Calculated properties

At the PBEsol on HSE06 geometries level, Mg on Hf's site next to Ta on Hf's site in monoclinic HfO2 (space group P21/c) (charge 0, spin 1/2, about C1 symmetry, nucleus: Mg with 6 O at 2.01 to 2.25 Å, part of the defect, 2.16 Å from the atom with the most spin) (remark: this charge is never the stable one; the isotropic part lacks core polarization) shows an isotropic part of the ²⁵Mg hyperfine tensor of 2.00 MHz and an anisotropic ²⁵Mg hyperfine coupling constant b (A∥ = a + 2b) of -0.17 MHz. At the DD-PBE0 on HSE06 geometries level, the Mg(Si)-O(C) complex in 4H-SiC (space group P6₃mc) (4H polytype, charge -1, spin 1/2, on the hexagonal site of C and the quasi-cubic site of Si, about Cs symmetry, nucleus: Mg with 1 O at 2.05 Å and 3 C at 2.07 to 2.10 Å, part of the defect, 3.42 Å from the atom with the most spin) (remark: the isotropic part lacks core polarization) shows an isotropic part of the ²⁵Mg hyperfine tensor of -0.84 MHz and an anisotropic ²⁵Mg hyperfine coupling constant b (A∥ = a + 2b) of -0.09 MHz.